crystal	symmetry	case	method	longest distance from Np to its first shell of neighbours [Å]	mean transverse strain [%]
NpSi2	C2/c, monoclinic	uniaxially strained by +3.6% along [010]	DFT-PBEsol	3.078	-0.579